Calculated properties

[r2SCAN+rVV10] CdIn₄Sb₄Se (R3m): 1D u_rms(Cd) at 298 K = 0.149 angstrom, 1D u_rms(In) at 298 K = 0.136 angstrom, 1D u_rms(Sb) at 298 K = 0.127 angstrom, 1D u_rms(Se) at 298 K = 0.126 angstrom
[r²SCAN] ordered BeGeAs₁.₅P₀.₅ (C2): 1D u_rms(Be) at 298 K = 0.090 angstrom, 1D u_rms(Ge) at 298 K = 0.076 angstrom, 1D u_rms(As) at 298 K = 0.076 angstrom, 1D u_rms(P) at 298 K = 0.076 angstrom
[r²SCAN] Zn₂P₂S₇ (C2): 1D u_rms(Zn) at 298 K = 0.118 angstrom, 1D u_rms(P) at 298 K = 0.094 angstrom, 1D u_rms(S) at 298 K = 0.112 angstrom
[r²SCAN] HgZn₂O₃ (Fdd2): 1D u_rms(Hg) at 298 K = 0.144 angstrom, 1D u_rms(Zn) at 298 K = 0.104 angstrom, 1D u_rms(O) at 298 K = 0.107 angstrom